According to r2SCAN+SOC, Al₄IrPd₃ in P4/mmm has an atomic volume of 14.0 Å³/atom.